DFT-PBEsol run on ZrHg2Sb [I-4m2], -0.8% biaxial strain in the (001) plane finished: theoretical band-gap energy = 0.00 eV